DFT results

Formula & Symmetry & Case & Functional & Remark & Result \\
\hline
B4 magnesium selenide & - & free carriers (electrons) & HSE06+SOC & - & Seebeck coefficient at 600 K (doping 1e+18 per cm³) -383 μV/K; Seebeck coefficient at 600 K (doping 1e+19 per cm³) -195 μV/K; Seebeck coefficient at 600 K (doping 1e+20 per cm³) -61 μV/K \\
Pb2Te3 & #15 & free carriers (electrons) & HSE06+SOC & - & Seebeck coefficient at 600 K (doping 1e+18 per cm³) -244 μV/K; Seebeck coefficient at 600 K (doping 1e+19 per cm³) -338 μV/K; Seebeck coefficient at 600 K (doping 1e+20 per cm³) -168 μV/K; Seebeck coefficient at 600 K (doping 1e+21 per cm³) -59 μV/K \\
BaCa4Se5 & #12 & free carriers (electrons) & r2SCAN+SOC & - & Seebeck coefficient at 600 K (doping 1e+18 per cm³) -587 μV/K; Seebeck coefficient at 600 K (doping 1e+19 per cm³) -390 μV/K; Seebeck coefficient at 600 K (doping 1e+20 per cm³) -201 μV/K; Seebeck coefficient at 600 K (doping 1e+21 per cm³) -58 μV/K \\
Ca2PN3 & #64 & hole carriers & HSE06+SOC & - & Seebeck coefficient at 600 K (doping 1e+18 per cm³) 655 μV/K; Seebeck coefficient at 600 K (doping 1e+19 per cm³) 457 μV/K; Seebeck coefficient at 600 K (doping 1e+20 per cm³) 260 μV/K; Seebeck coefficient at 600 K (doping 1e+21 per cm³) 87 μV/K \\
C11H8Cl2N2OZn & #15 & hole carriers & r2SCAN+SOC & - & Seebeck coefficient at 600 K (doping 1e+18 per cm³) 694 μV/K; Seebeck coefficient at 600 K (doping 1e+19 per cm³) 496 μV/K; Seebeck coefficient at 600 K (doping 1e+20 per cm³) 297 μV/K; Seebeck coefficient at 600 K (doping 1e+21 per cm³) 91 μV/K \\
Ag2CdGeTeSe3 & #8 & free carriers (electrons) & r2SCAN+SOC & The undoped crystal's own electrons and holes change the coefficient by 10 μV/K or more up to 10¹⁸ per cm³ at 600 K and up to 10¹⁹ at 900 K, and the second set's often at heavier doping and lower temperature too. Those values hang on the gap, and on giving electrons and holes the same relaxation time. r2SCAN usually makes a gap too narrow. HSE06 gives these bands a gap of 0.65 eV & Seebeck coefficient at 600 K (doping 1e+18 per cm³) -128 μV/K; Seebeck coefficient at 600 K (doping 1e+19 per cm³) -109 μV/K; Seebeck coefficient at 600 K (doping 1e+20 per cm³) -65 μV/K \\
mercury(II) tellurite & #2 & free carriers (electrons) & r2SCAN+SOC & - & Seebeck coefficient at 600 K (doping 1e+18 per cm³) -663 μV/K; Seebeck coefficient at 600 K (doping 1e+19 per cm³) -466 μV/K; Seebeck coefficient at 600 K (doping 1e+20 per cm³) -272 μV/K; Seebeck coefficient at 600 K (doping 1e+21 per cm³) -102 μV/K \\
SrErCuS3 & #63 & free carriers (electrons) & r2SCAN+SOC & - & Seebeck coefficient at 600 K (doping 1e+18 per cm³) -534 μV/K; Seebeck coefficient at 600 K (doping 1e+19 per cm³) -338 μV/K; Seebeck coefficient at 600 K (doping 1e+20 per cm³) -156 μV/K; Seebeck coefficient at 600 K (doping 1e+21 per cm³) -43 μV/K \\
RbSmS2 & R-3m & electrons & HSE06 & - & Seebeck coefficient at 600 K (doping 1e+18 per cm³) -621 μV/K; Seebeck coefficient at 600 K (doping 1e+19 per cm³) -423 μV/K; Seebeck coefficient at 600 K (doping 1e+20 per cm³) -231 μV/K; Seebeck coefficient at 600 K (doping 1e+21 per cm³) -80 μV/K \\
cubic perovskite cesium strontium fluoride & - & hole carriers & HSE06+SOC & - & Seebeck coefficient at 600 K (doping 1e+18 per cm³) 899 μV/K; Seebeck coefficient at 600 K (doping 1e+19 per cm³) 701 μV/K; Seebeck coefficient at 600 K (doping 1e+20 per cm³) 503 μV/K; Seebeck coefficient at 600 K (doping 1e+21 per cm³) 304 μV/K \\
Cs2NaTbCl6 & #225 & hole carriers & r2SCAN+SOC & - & Seebeck coefficient at 600 K (doping 1e+18 per cm³) 796 μV/K; Seebeck coefficient at 600 K (doping 1e+19 per cm³) 597 μV/K; Seebeck coefficient at 600 K (doping 1e+20 per cm³) 399 μV/K; Seebeck coefficient at 600 K (doping 1e+21 per cm³) 201 μV/K \\
BaMg2FeH8 & P-3m1 & electrons & HSE06+SOC & - & Seebeck coefficient at 600 K (doping 1e+18 per cm³) -652 μV/K; Seebeck coefficient at 600 K (doping 1e+19 per cm³) -454 μV/K; Seebeck coefficient at 600 K (doping 1e+20 per cm³) -260 μV/K; Seebeck coefficient at 600 K (doping 1e+21 per cm³) -95 μV/K \\
CuNiSbS3 & #19 & hole carriers & r2SCAN+SOC & The undoped crystal's own electrons and holes change the coefficient by 10 μV/K or more up to 10¹⁹ per cm³ at 600 K and up to 10²⁰ at 900 K, and the second set's often at heavier doping and lower temperature too. Those values hang on the gap, and on giving electrons and holes the same relaxation time. r2SCAN usually makes a gap too narrow. HSE06 gives these bands a gap of 1.39 eV & Seebeck coefficient at 600 K (doping 1e+18 per cm³) 119 μV/K; Seebeck coefficient at 600 K (doping 1e+19 per cm³) 441 μV/K; Seebeck coefficient at 600 K (doping 1e+20 per cm³) 312 μV/K; Seebeck coefficient at 600 K (doping 1e+21 per cm³) 138 μV/K \\
BaAlGeF & #129 & free carriers (electrons) & HSE06+SOC & - & Seebeck coefficient at 600 K (doping 1e+18 per cm³) 34 μV/K; Seebeck coefficient at 600 K (doping 1e+19 per cm³) 33 μV/K; Seebeck coefficient at 600 K (doping 1e+20 per cm³) 23 μV/K; Seebeck coefficient at 600 K (doping 1e+21 per cm³) -29 μV/K \\
Ba6SnNb4O18 & #166 & free carriers (electrons) & r2SCAN+SOC & - & Seebeck coefficient at 600 K (doping 1e+18 per cm³) -816 μV/K; Seebeck coefficient at 600 K (doping 1e+19 per cm³) -617 μV/K; Seebeck coefficient at 600 K (doping 1e+20 per cm³) -419 μV/K; Seebeck coefficient at 600 K (doping 1e+21 per cm³) -221 μV/K \\
SrNb2O3(PO4)2 & #166 & free carriers (electrons) & HSE06+SOC & - & Seebeck coefficient at 600 K (doping 1e+18 per cm³) -673 μV/K; Seebeck coefficient at 600 K (doping 1e+19 per cm³) -476 μV/K; Seebeck coefficient at 600 K (doping 1e+20 per cm³) -295 μV/K; Seebeck coefficient at 600 K (doping 1e+21 per cm³) -179 μV/K \\